Calculated properties

Crystal, Symmetry, System, Method, Result
Nb2BaO6, No. 12, -2.4% uniaxial strain along [001], SevenNet-l3i5 (machine-learned potential), "energy relative to the unstrained cell 3.665 meV/atom; uniaxial stress, positive in tension -3.079 GPa"
Ta6O, C2/m, +1.2% biaxial strain in the (001) plane, SevenNet-0 (machine-learned potential), "energy relative to the unstrained cell 1.944 meV/atom; mean in-plane stress, positive in tension 1.522 GPa"